Simulation summary

crystal, space group, system, theory, remark, result
ScPt₂Si, Cmcm, "r2SCAN-relaxed structure, a < c < b", PBEsol + Boltzmann transport with a constant mean free path, the same calculation in r2SCAN missed its lab check; a component's sign depends on the scattering that is assumed; so anisotropic that a polycrystal's value can lie far from the mean, "weak-field ordinary Hall coefficient at 295 K with the magnetic field along the a axis -6.00 ×10⁻¹⁰ m³/C; ordinary RH at 295 K (H ∥ b, low-field limit, negative if electron-like) 2.32 ×10⁻¹⁰ m³/C; ordinary weak-field Hall coefficient at 295 K with the field along the c axis (negative for electron-like carriers) 2.91 ×10⁻¹⁰ m³/C; directional mean of the ordinary Hall coefficient for ωcτ ≪ 1 at 295 K (RH < 0 for electrons) -0.256 ×10⁻¹⁰ m³/C"
CsCl-type YAu, -, -, RPBE + Boltzmann transport with electron-phonon scattering, the same calculation in r2SCAN missed its lab check on Hall coefficients for a constant mean free path, low-field ordinary Hall constant at 295 K (positive if hole-like) 0.813 ×10⁻¹⁰ m³/C; phonon-limited Hall mobility μH at 295 K 3.6 cm²/(V s)
K, Cmcm, axes a < b < c, r²SCAN + Boltzmann transport with electron-phonon scattering, this method missed its lab check on Hall coefficients for a constant mean free path; in the main functional it relaxed into a higher symmetry, "weak-field ordinary Hall coefficient at 295 K with the magnetic field along the a axis -4.80 ×10⁻¹⁰ m³/C; ordinary RH at 295 K (H ∥ b, low-field limit, negative if electron-like) -4.80 ×10⁻¹⁰ m³/C; ordinary weak-field Hall coefficient at 295 K with the field along the c axis (negative for electron-like carriers) -4.80 ×10⁻¹⁰ m³/C; directional mean of the ordinary Hall coefficient for ωcτ ≪ 1 at 295 K (RH < 0 for electrons) -4.80 ×10⁻¹⁰ m³/C; Hall mobility μH limited by electron-phonon scattering (T = 295 K, from orientationally averaged quantities) 150 cm²/(V s)"
BaCu₂As₂, I4/mmm, cell and coordinates from the r²SCAN meta-GGA, HSE06 + Boltzmann transport with a constant mean free path, the same calculation in r2SCAN missed its lab check, weak-field ordinary Hall coefficient at 295 K with the magnetic field along the a axis 1.30 ×10⁻¹⁰ m³/C; ordinary weak-field Hall coefficient at 295 K with the field along the c axis (negative for electron-like carriers) 1.21 ×10⁻¹⁰ m³/C; directional mean of the ordinary Hall coefficient for ωcτ ≪ 1 at 295 K (RH < 0 for electrons) 1.27 ×10⁻¹⁰ m³/C